compound; symmetry; case; theory; energy relative to the unstrained cell [meV/atom]; mean in-plane stress, positive in tension [GPa]
Te2O3F2; P-1; +2% biaxial strain in the (001) plane; BEEF-vdW; 1.014; 0.774